{"formula": "As2 Ga1 In1", "sg": "P3m1", "xc": "PET-OMat-S (machine-learned potential)", "volume [Å³/atom]": 26.8}
{"formula": "Cd1 O4 Zn3", "sg": "Cm", "case": "ε_[100] = +2%, uniaxial", "xc": "PBE+D3(BJ)", "hole mass (harmonic mean over directions) [m_e]": 0.301}
{"formula": "Mo1 Nb1 S3 Se1", "sg": "P3m1", "xc": "r2SCAN+rVV10", "density of states within about 0.2 eV of the Fermi level [states/eV per atom]": 0.438}
{"formula": "Hf2 O8 Si1 Sn1", "sg": "I-4m2", "case": "biaxially strained by +1.5% in the (100) plane", "xc": "r2SCAN+D3(BJ)-ATM", "energy relative to the unstrained cell [meV/atom]": 6.014, "mean in-plane stress, positive in tension [GPa]": 5.246}